Calculated properties

| compound | method | energy change from the start [eV] |
|---|---|---|
| Si: the Si(001) surface with 3 Ge and 2 H added, and 1 Si removed, structure fd6be2 | r2SCAN | 0.03 |
| HfO2: monoclinic HfO2 with 3 C, 1 F and 1 H added, and 3 O removed, in charge state +2, structure f539df | r2SCAN | -0.66 |